Within DFT (PBEsol), the band of the antisymmetric Mo-O stretch of O bonded to two Hf and Mo (mixed with the skeletal bend at Hf bonded to seven O; skeletal bend at Mo bonded to five O; the higher in wavenumber of 2 such; one mode per cell) at the reacting site after the step O-H* + O-MoO2Cl* → (O)2MoO2* + HCl (earlier: MoO2Cl2 binds at O-H and loses Cl as HCl) on hydroxylated (001) face of monoclinic-phase HfO2 with bridge-bonded OH at an areal density of 7.6 nm⁻² (cell area 1.1 nm²) (remark: the product may have lower forms) is found to have a mean length of the bonds involved in the stretch of 1.935 Å.